Simulation summary

Task: estimate the rev-vdW-DF2 result for the band of the Si-O stretch of OH bonded to Si (mixed with the motion of the slab's own bonds; bend of OH bonded to Si; one mode per cell) at the reacting site before the step O-Hf(C5H5)(NMe2)(OH)* + H2O → O-Hf(C5H5)(OH)2* + HNMe2 (earlier: HfCp(NMe2)3 binds at O-H and loses NMe2 as HNMe2, then H2O replaces the grafted group's NMe2 with OH, releasing HNMe2) on (101)-oriented alpha-cristobalite SiO<sub>2</sub> with 4.9 Q3 Si-OH surface sites per nm² (1.6 nm² surface cell) (remark: such values missed their lab check in r2SCAN+rVV10).
Answer: harmonic wavenumber 919 cm-1

Task: estimate the RPBE//rev-vdW-DF2 result for the reaction CH3CH2CH3* → CH3CH2CH2* + H* on Al-terminated Ni2Al3(10-11).
Answer: energy of the transition state relative to the gas-phase reactant 1.32 eV

Q: What does r²SCAN give for an O atom (bonded to 1 In and 3 Zn; 2.51 Å from the defect) at an O vacancy holding two H (charge +2; as one H on metal and a hydroxyl; the missing O was bonded to 1 In and 3 Zn; nearest metals Zn at 1.7 Å, In at 1.9 Å, Zn at 2.2 Å, Zn at 2.7 Å and In at 3.3 Å) in amorphous indium zinc oxide with an atomic In:Zn ratio of 1:2 (remark: such values missed their lab check; a learned potential made the glass)?
A: The quadrupole coupling C_Q of ¹⁷O is -1.94 MHz and the field-gradient asymmetry η is 0.67.

Q: What does r2SCAN ΔSCF on r2SCAN+rVV10 geometries give for a C atom (in a molecule with no bond to the surface; bonded to 3 H and C; one of 4 alike) of intact adsorbed SiH3(NiPr2) on amorphous Al<sub>2</sub>O<sub>3</sub> with a surface OH density of 7.2 nm⁻² (surface concentration Γ = 0.90 nm⁻²) (remark: its lab check passed, but had no case like this; one small patch, and a learned potential made the glass; the surface is metastable, as it has a lower form)?
A: The core-level C 1s binding energy (from the vacuum level of the adsorbate-free surface, calibrated to one measured line) is 290.09 eV.

Task: estimate the ωB97X-D3(BJ) result for gaseous Pt(CH3)2Cl2(CO).
Answer: dipole moment 1.73 D

Q: What does r2SCAN-D4/SMD//B3LYP-D4 give for the aqueous cleavage of the Si-Si bond of SiH(OSiH3)(SiH3)-SiH3 (a cluster model of silicon's native oxide) by OH⁻ with N(CH3)4⁺ (3 further explicit waters, etchant at 1 mol/L, its parts already together, associative path) (remark: this method missed its lab check; rough, as its top isn't a saddle)?
A: The Gibbs energy barrier at 25 °C (largest rise from the reactants or any minimum reached first) is 25.2 kJ/mol and the log10 of the Eyring rate per bond in s⁻¹ (25 °C, 1 mol/L of preassociated etchant) is 8.4.

Q: What does r²SCAN give for Ti substituting for Si at the coincidence interface of tetragonal WSi2(110) with Ti-terminated TiN(111) (solute coverage 1 atom per 0.71 nm², 4:9 coincidence cell, 0.2° rotation, TiN strained 1.2% and 0.4%) (remark: this method missed its lab check; an idealized interface, with no sites tried inside the TiN; the conductor would break within itself first)?
A: The Rice-Wang change in the work of separation per solute atom (negative if embrittling) (solute on the WSi2 fracture surface) is -1.06 eV and the change in the work of separation per area (solute on the WSi2 fracture surface) is -0.24 J/m².

Q: What does harmonic transition-state theory on optB88-vdW//rev-vdW-DF2 give for the reaction Rh(MeCp)(chd)* + O* → Rh(cyclo[C(CH2)CHCHCHCH])(chd)* + OH* on Rh(111) precovered with 7.6 O per nm² (1.57 nm² cell, chd: 1,3-cyclohexadiene) (remark: the same calculation in rev-vdW-DF2 missed its lab check on clean surfaces' barriers; includes a transfer of charge that depends on the cell, and is probably overstated; the layer has a lower arrangement that the search missed; the layer rearranges into a higher form than its reference, and a lower one may exist; the search may have missed a lower arrangement of the layer; may be too fast, as any rise to the separated fragments isn't counted)?
A: The log10 of the forward rate constant in s⁻¹ (200 °C, per site at unit coverages) is 1.2, the log10 of the forward rate constant in s⁻¹ (300 °C, per site at unit coverages) is 3.1 and the log10 of the forward rate constant in s⁻¹ (400 °C, per site at unit coverages) is 4.5.

Q: What does HSE06 ΔSCF on r2SCAN+rVV10 geometries give for an F atom (in C5H3F6O2; bonded to C; one of 6 alike) of reacted hexafluoroacetylacetone (enol) (turned into C5H3F6O2 (with H from the slab, on Si)) on Si(111) surface with each outermost Si atom capped by one H atom (surface concentration Γ = 0.87 nm⁻²) (remark: not checked against measurements; other products may be lower)?
A: The core-level F 1s binding-energy shift (relative to F bonded to C in gaseous Hhfac, a mean over 6 such atoms) is -1.74 eV.

Q: What does PW6B95-D3(BJ)//ωB97X-D3(BJ) give for an intermediate of the gas-phase ligand exchange RhCl3 + GeH4 → RhHCl2 + GeH3Cl (singlet, whose only reacting bonds are the old Rh-Cl and the new Rh-H) (remark: not checked against measurements; a ground state's spin is unsure)?
A: The enthalpy at 298 K relative to the separated reactants is -83.8 kJ/mol.

Q: What does LAK on r2SCAN geometries give for an O atom (bonded to 1 In and 2 Zn; 3.93 Å from the defect) at an O vacancy with one H 3.4 Å away (charge -1; as H on metal; the missing O was bonded to 4 Zn; the metals nearest to the vacant site are In at 1.8 Å, Zn at 1.9 Å, Zn at 1.9 Å, Zn at 2.7 Å and Zn at 3.1 Å) in amorphous indium zinc oxide with an atomic In:Zn ratio of 1:3 (remark: such values missed their lab check; a learned potential made the glass; it may ionize in a larger cell; metals trap two of the electrons, and in HSE06 such forms are almost never as stable as charge +1; the sign means little, as η is near 1)?
A: The quadrupole coupling C_Q of ¹⁷O is 2.39 MHz.

Q: What does r2SCAN-D4/SMD//B3LYP-D4 give for Si–Si bond oxidation by H<sub>2</sub>O<sub>2</sub> in the presence of NH<sub>3</sub> in water (Si(SiH<sub>3</sub>)<sub>3</sub>-SiH<sub>3</sub> cluster model of Si) (3 additional explicit water molecules, 1 M preassociated etchant, stepwise oxidation) (remark: this method missed its lab check)?
A: The Gibbs energy of the reactant complex relative to the separated reactants (25 °C) is 27.9 kJ/mol, the Gibbs energy of the intermediate relative to the separated reactants (with the bond whole, 25 °C) is 50.4 kJ/mol, the Gibbs energy of the second transition state relative to the separated reactants (Si-O forms, Si-Si breaks and O-O breaks, 25 °C) is 41.1 kJ/mol and the Gibbs energy of the product complex relative to the separated reactants (25 °C) is -439.1 kJ/mol.

Q: What does PW6B95-D3(BJ)//ωB97X-D3(BJ) give for the pre-reactive complex for the protonolysis reaction Ta(CH<sub>3</sub>)<sub>3</sub>Cl<sub>2</sub> + HI → Ta(CH<sub>3</sub>)<sub>3</sub>ClI + HCl in the gas phase (multiplicity = 1) (remark: not checked against measurements)?
A: The enthalpy at 298 K relative to the separated reactants is -11.3 kJ/mol.

Task: estimate the DD-r2SCAN + one-dimensional multiphonon theory with HSE06 coupling result for Zr substituting for Y (ZrY) in cubic Y<sub>2</sub>O<sub>3</sub> (Ia-3, no. 206) (Y site surrounded by 6 O atoms averaging 2.28 Å away, m<sub>tot</sub>(q = 0) = 1 μB, m<sub>tot</sub>(q = -1) = 0 μB, q = 0 not in its ground-state configuration) (remark: such values missed their lab check badly, and real capture can be far faster).
Answer: direct multiphonon capture cross-section at 300 K (electron capture at charge 0) 2.8e-14 cm²

Q: What does PBEsol on rescaled r2SCAN geometries give for cleavage through a sheet of Co on Ru sites in the (0001) plane of Ru (P63/mmc) (3.95 Co per nm² or 1 per 4 primitive cells of the plane, neutral cell, cut between atomic planes 2.13 Å apart) (remark: not checked against measurements; may be of another magnetic state)?
A: The relaxed work of separation (both faces together) is 5.98 J/m².

Task: estimate the r2SCAN+rVV10//rev-vdW-DF2 result for the OH-covered Al/Cu-terminated θ-CuAl<sub>2</sub>(101) surface (supercell area of 1.41 nm²) (remark: not checked against measurements; the surface itself rearranges; lies above a mixture of thinner and denser layers in rev-vdW-DF2).
Answer: mean formation energy per adsorbate (2.1 per nm², against H2O(g) and H2(g)) -1.35 eV, mean formation energy per adsorbate (4.3 per nm², against H2O(g) and H2(g)) -1.36 eV and mean formation energy per adsorbate (6.4 per nm², against H2O(g) and H2(g)) -1.42 eV

Q: What does LAK with a full core hole on r2SCAN geometries give for an O atom (neighbours Ga at 1.87 Å (which has 5 O), Ga at 1.95 Å (6 O), Ga at 2.06 Å (6 O), Ga at 2.09 Å (5 O)) in amorphous indium gallium oxide with an atomic In:Ga ratio of 1:5 (pristine, quenched model 2, 1 eV broadening, energies calibrated against the measured ZnO peak) (remark: not checked against measurements; a learned potential made the glass)?
A: The peak cross-section of the O K-edge absorption (1st of 3 peaks) is 1.13 Mb, the peak cross-section of the O K-edge absorption (2nd of 3 peaks) is 0.89 Mb and the peak cross-section of the O K-edge absorption (3rd of 3 peaks) is 0.76 Mb.

Q: What does ωB97M-V/C-PCM//B3LYP-D4 give for the aqueous cleavage of the Si-As bond of SiF3-AsH2 (a cluster model of arsenic-doped silicon) by HF2⁻ (3 further explicit waters, etchant at 1 mol/L, associative path) (remark: this method missed its lab check; rough, as its top isn't a saddle)?
A: The Gibbs energy barrier at 25 °C (largest rise from the reactants or any minimum reached first) is 39.8 kJ/mol and the log10 of the Eyring rate per bond in s⁻¹ (25 °C, 1 mol/L of etchant) is 5.8.

Q: What does r²SCAN give for an O atom (bonded to 3 Ga; 2.71 Å from the defect) at an O vacancy holding two H (charge +2; as one H on metal and a hydroxyl; the missing O was bonded to 2 Ga and 1 Zn; nearest metals Ga at 1.8 Å, Ga at 2.1 Å, Zn at 2.5 Å, Ga at 2.9 Å and Ga at 3.1 Å) in amorphous gallium zinc oxide with an atomic Ga:Zn ratio of 5:1 (remark: such values missed their lab check; a learned potential made the glass)?
A: The quadrupole coupling C_Q of ¹⁷O is 5.81 MHz and the field-gradient asymmetry η is 0.23.

Task: estimate the HSE06 on r2SCAN geometries result for S_P at the Ga-core Lomer edge dislocation in GaP (F-43m, no. 216) (Burgers vector 1/2⟨110⟩, line along ⟨110⟩, glide plane (001), core structure: 5/7 ring, one defect per 15.4 Å of line) (remark: the same calculation in r2SCAN missed its lab check in Si; includes the potential of a charged line, which depends on the cell; the crystal between the cell's cores is strongly sheared).
Answer: binding energy to the dislocation (positive if they attract, Fermi level 0.5 eV above the valence band) 1.00 eV and binding energy to the dislocation (positive if they attract, Fermi level 1.59 eV above the valence band) 1.00 eV

Q: What does ωB97M-V/SMD//B3LYP-D4 give for the intermediate in the aqueous cleavage of the Si-O bond of Si(CH3)(OH)2-OSiH3 (a cluster model of a low-k organosilicate) by OH⁻ (6 further explicit waters, etchant at 1 mol/L, associative path; at this point: adduct)?
A: The Si-O Wiberg bond order (bond to the leaving group) is 0.47, the intrinsic atomic orbital charge on the central Si is 1.76 e and the intrinsic atomic orbital charge on the leaving O is -1.02 e.

Q: What does r2SCAN on HSE06 geometries give for C on B's site next to Mg on B's site in BN (F-43m) (charge -1, spin 1/2, about C1 symmetry, nucleus: C with 3 N at 1.40 to 1.48 Å, part of the defect and with the most spin) (remark: this charge is never the stable one)?
A: The net spin on the atom (in its Voronoi cell) is 0.562 electrons.

Task: estimate the r2SCAN+rVV10 result for a shorted capacitor of wurtzite Al0.67Sc0.33N (0001) on Pt(111) and under Hf-ended HfN(111) (8 cation planes thick, ordered alloy with zigzag chains of the rarer cation, fcc Pt and rock-salt HfN strained to fit the film, abrupt single-domain model, polarized toward the top interface) (remark: not checked against measurements).
Answer: out-of-plane electric field in the film (negative if it opposes the polarization) -7.7 MV/cm

Task: estimate the HSE06 ΔSCF on r2SCAN geometries result for an O atom (neighbours Ga at 1.83 Å (which has 4 O), In at 2.06 Å (5 O), In at 2.11 Å (5 O); 2.66 Å from the defect) at an O vacancy (charge +2; the missing O was bonded to 2 In and 1 Ga; nearest metals In at 2.3 Å, Ga at 2.6 Å, In at 2.8 Å, Zn at 3.0 Å and In at 3.8 Å) in amorphous In-Ga-Zn-O (In:Ga:Zn = 4:1:1) (remark: not checked against measurements; a learned potential made the glass; without the cell's charged background, about 0.2 eV higher per unit of positive charge).
Answer: core-level O 1s binding-energy shift (relative to its element's mean in the defect-free film) 0.26 eV